r²SCAN predicts that Bi2Co2Y7 [#44] has a main component Vzz of the EFG tensor at Co of 6.41 ×10²¹ V/m², a ηQ(Co) of 0.10, a magnitude of the Co quadrupole coupling constant of 65.1 MHz and a highest Co NQR frequency of 13.9 MHz.

r²SCAN predicts that GaMg3Y3Zn2 [#189] has a main component Vzz of the EFG tensor at Y of 4.84 ×10²¹ V/m², a ηQ(Y) of 0.91, a main component Vzz of the EFG tensor at Mg of 0.35 ×10²¹ V/m², a ηQ(Mg) of 0.65, a magnitude of the Mg quadrupole coupling constant of 1.70 MHz and a highest Mg NQR frequency of 0.477 MHz.